r2SCAN meta-GGA gives Co$_{2}$Cu$_{2}$Ni [C2/m, no. 12] an incompressibility of 187 GPa.

r2SCAN meta-GGA predicts that Nb$_{2}$PdPtGe$_{2}$ [Pmc2$_{1}$, no. 26] has an incompressibility of 198 GPa.

PET-MAD-S 1.6 (machine-learned potential) gives FrSeO$_{2}$F [P2$_{1}$/m, no. 11] (remark: doubtful: it relaxed to a cell whose proportions differ from the given one's by over 8%) an incompressibility of 17 GPa.

SevenNet-l3i5 (machine-learned potential) predicts that K$_{4}$Ag$_{2}$SbBi [Amm2, no. 38] has an incompressibility of 16 GPa.